Computed values

compound; case; method; remark; (+1/0) charge transition level above the Si VBM [eV]
N on Si's site near the interface of nitrided SiO2 on Si(001); located in Si, interface 1 at a distance of 2.6 Å; TASK; "one site in one model; includes a wider rearrangement of the stack; its rebonding leaves an atom further out short of a bond; the same calculation in HSE06 missed its lab check"; 0.11